ωB97M-V//ωB97X-D3(BJ) run on gaseous CoCp(CO)(CNMe), name: carbonyl(cyclopentadienyl)(methyl isocyanide)cobalt finished: Co 3d share of the orbital emptied by vertical ionization = 63 %, C 2p share of the orbital emptied by vertical ionization = 24 %, N 2p share of the orbital emptied by vertical ionization = 6 %, root-mean-square radius of the orbital emptied by vertical ionization = 1.6 Å